Computed values

the aqueous reaction SiF3(CH3) + NH2OH → CH4 + SiF3(ONH2), undissociated molecules at 1 mol/L in pure water, no explicit solvent by r2SCAN-D4/SMD//B3LYP-D4 (remark: checked against only a few measurements) -> ΔG of reaction (25 °C) -69.3 kJ/mol
amorphous In-Ga-Zn oxide (In:Ga:Zn = 4:1:1), O atom (bonded to 3 In and 1 Zn at 1.96 to 2.25 Å), defect-free, quenched sample 4 by LAK on r2SCAN geometries (remark: such values missed their lab check; a learned potential made the glass) -> nuclear quadrupole coupling constant C_Q of ¹⁷O 4.22 MHz
Rh(111) with an adatom, reaction Rh(hfac)* + Hhfac(g) → Rh(hfac)2* + 0.5 H2(g) at the added Rh atom (originally bonded to 3 Rh), 1.55 nm² cell by r2SCAN+rVV10 (remark: not checked against measurements; crowded by its periodic images; its electronic state is in doubt; r2SCAN+rVV10's magnetism here may be an artefact) -> reaction energy of ligand uptake -3.03 eV
wurtzite GaN with Y on 8.33% of the cation sites, (0001) film at -2% biaxial strain, one quasi-random Ga44Y4N48 cell, single domain by PBEsol (remark: not checked against measurements) -> second-order elastic constant C11 328 GPa, second-order elastic constant C12 152 GPa, second-order elastic constant C13 115 GPa, second-order elastic constant C33 350 GPa, second-order elastic constant C44 75 GPa
β-Ga2O3 (C2/m), P on O's site, threefold (two tetrahedral Ga neighbors) O site, charge +1, P relaxed off the site, no free-carrier scattering, 1e20 defects/cm³, averaged over directions by PBEsol (partly with r2SCAN force constants) + T-matrix and Boltzmann transport (remark: the same calculation in r2SCAN missed its lab check on dopants that give free carriers; the defect's scattering is probably a little low) -> κ_lat at room temperature with boundary scattering (L = 20 nm) 4.79 W/(m·K), κ_lat at room temperature with boundary scattering (L = 100 nm) 7.36 W/(m·K), κ_lat at room temperature with boundary scattering (L = 1000 nm) 11.1 W/(m·K)
LaScO3 perovskite, pseudomorphic (001) layer, equibiaxial strain +2%, crystal symmetry P21/m, pseudocubic axis convention a ≤ b by PBEsol on r2SCAN+rVV10 geometries (remark: not checked against measurements) -> mean Born effective charge Z*aa of O -2.64 e, site-averaged b-axis Born effective charge of oxygen -2.77 e, mean cc component of the Born effective charge tensor of O -2.81 e
NbC (niobium carbide) (Fm-3m, no. 225), W diffusion by exchange with a vacancy, substitutional on the Nb site, paired with V_Nb by optB86b-vdW on r2SCAN geometries (remark: the same calculation in r2SCAN missed its lab check) -> Ea for diffusion at constant cv 4.63 eV
a-HfO2 with a surface OH coverage of 6.7 per nm², reaction Hf(NEtMe)4 → HfC12H32N4(H)* (in which the surface's O-H bond parts, with what it took from the surface in brackets; Hf(NEtMe)4 = tetrakis(ethylmethylamido)hafnium) at a full inhibitor layer of bis(dimethylamino)dimethylsilane (bound by SiMe2(NMe2)2 + H* → SiC4H12N* + C2H7N; 1.7 per nm²), at a gas pressure of 10 Pa, in a 1.19 nm² simulation cell by transition-state theory on ωB97M-V//r2SCAN+rVV10 (remark: not checked against measurements; a product has no bond to the surface, and might desorb; one patch of a glass that a learned potential made; the product can fall back, so it assumes a further step that takes 1 s; with estimated vibrations) -> log10 of the site-normalized net reaction rate in s⁻¹ at 150 °C, with competing channels neglected -8.9, log10 of the site-normalized net reaction rate in s⁻¹ at 250 °C, with competing channels neglected -11.1, log10 of the site-normalized net reaction rate in s⁻¹ at 350 °C, with competing channels neglected -12.6
bare Cu(111), reaction Ru(dmbd)(CO)3 → Ru(dmbd)(CO)2* + CO* (Ru(dmbd)(CO)3 = tricarbonyl(2,3-dimethylbutadiene)ruthenium) at a full inhibitor layer of acetylacetone (enol) (bound by Hacac → C5H7O2* + ½ H2; 2.7 per nm²), 1.48 nm² cell by rev-vdW-DF2//r2SCAN+rVV10 (remark: not checked against measurements; the inhibitors move aside, over an unknown barrier) -> ΔE‡ relative to the separated reactants 0.92 eV, transition-state energy relative to the adsorbed state 1.38 eV, ΔE_rxn (separated reactants → adsorbed products) 0.83 eV
methylated amorphous SiO2 as a model for SiOCH, with 2.8 Si–CH3 nm⁻² and 1.4 OH nm⁻², reaction O-H* + SiH3(nBu) → O-SiH2(nBu)* + H2 (SiH3(nBu) = butylsilane), at a gas pressure of 10 Pa, in a 1.45 nm² simulation cell by transition-state theory on optB88-vdW//r2SCAN+rVV10 (remark: r2SCAN+rVV10 missed its lab check on sticking probabilities; one patch of a glass that a learned potential made; the slab may have a lower form) -> log10 of the site-normalized net reaction rate in s⁻¹ at 150 °C, with competing channels neglected -10.9, log10 of the site-normalized net reaction rate in s⁻¹ at 250 °C, with competing channels neglected -9.1, log10 of the site-normalized net reaction rate in s⁻¹ at 350 °C, with competing channels neglected -7.9, log10 of the site-normalized net reaction rate in s⁻¹ at 450 °C, with competing channels neglected -7.0
clean NiAl(110) with adsorbed TaCl5, not dissociated, surface concentration 1.08E14 cm-2 by r2SCAN+rVV10 (remark: this method missed its lab check) -> adsorption energy (negative if bound) -1.76 eV
c-silicon, (C_i–In_Si) defect complex, charge 0, spin 1/2, about Cs symmetry, nucleus: Si with 1 C at 1.83 Å, 3 Si at 2.33 to 2.48 Å and 1 In at 2.74 Å, 1.83 Å from the atom with the most spin by HSE06 (remark: sensitive to the k-mesh) -> integrated spin magnetization in the atom's Voronoi volume 0.011 electrons, l = 0 projected spin population in the atom's PAW sphere -0.004 electrons, site-projected net spin of p character (PAW sphere) -0.012 electrons, d-orbital spin population in the atom's PAW sphere 0.014 electrons
AlN (wurtzite), B content 8.33% of all cation sites, B in alternate (0001) layers only, zero stress, Al44B4N48 supercell, homogeneous polarization switching via the layered hexagonal phase by r2SCAN+rVV10 -> volume per cation site at the transition state 19.01 Å3, axial ratio c/a at the transition state 1.305, computed VBM–CBM gap (at the transition state) 4.04 eV
superlattice of alternating (001) layers of anatase TiO2 and ZrO2, 3 and 1 cation planes in turn, stress-free, space group P21, the ideal anatase cell's axes a ≤ b by LDA (remark: not checked against measurements; the cell is polar, so this may be a frozen ferroelectric's response) -> polarization P from ionic displacements and formal charges 1.9 μC/cm2
gas-phase dissociative electron attachment e⁻ + c-C4H2F6 → C4HF6 (SMILES FC1(F)[CH]C(F)(F)C1(F)F) + H⁻, parent molecule: 1,1,2,2,3,3-hexafluorocyclobutane by ωB97M-V//ωB97X-D3(BJ) (remark: not checked against measurements) -> 0 K thermochemical threshold energy 3.66 eV
bimolecular gas-phase exchange RhCl(PF3)2 + AlI3 → RhI(PF3)2 + AlClI2 by ωB97X-D3(BJ) -> entropy of reaction at 298 K and 1 bar 5.6 J/(mol K), zero-point energy correction to the reaction enthalpy 0.1 kJ/mol